Calculated properties

| crystal | functional | remark | single-path hopping rate in the most favorable direction at 25 °C [s⁻¹] | single-path hopping rate in the most favorable direction at 100 °C [s⁻¹] | single-path hopping rate in the most favorable direction at 250 °C [s⁻¹] | single-path hopping rate in the most favorable direction at 400 °C [s⁻¹] |
|---|---|---|---|---|---|---|
| a single Mn adatom on Au(111) under 1.5% of biaxial tension | transition-state theory on RPBE with r²SCAN+rVV10's prefactor | not checked against measurements; only a scale, as the barrier is under 3 kT | 3.2e+11 | 4.9e+11 | 8e+11 | 1e+12 |